First-principles data

Compound & Symmetry & Functional & Remark & Calculated fundamental gap including spin–orbit effects [eV] \\
\hline
Cl$_{4}$LaRa & C2/c & r²SCAN+rVV10 & - & 0.00 \\
Ni3AuGe6 & R-3m & r2SCAN meta-GGA & - & 0.00 \\
CaRh6Bi4 & P-6m2 & r2SCAN meta-GGA & - & 0.00 \\
ErAgSn & P-62m & r2SCAN meta-GGA & 4f levels left out & 0.00 \\
L21 MnNi$_{2}$Sn & - & r2SCAN meta-GGA & - & 0.00 \\
AuOY & P4/nmm & r2SCAN meta-GGA & - & 0.00 \\
Au$_{8}$GeSb$_{2}$ & C2/m & r2SCAN meta-GGA & - & 0.00 \\
AlHf$_{4}$Si$_{4}$ & C2/m & r2SCAN meta-GGA & - & 0.00 \\
PaAgSbN & P4/nmm & HSE06 hybrid DFT & - & 0.00 \\
AuFe$_{2}$Pt & Pmmm & r2SCAN meta-GGA & - & 0.00 \\
Br$_{9}$Cs$_{3}$KPu$_{2}$ & P$\bar{1}$ & r²SCAN+U & - & 0.00 \\
Ga$_{3}$Ir$_{2}$RhZr$_{3}$ & P$\bar{6}$2m & r2SCAN meta-GGA & - & 0.00 \\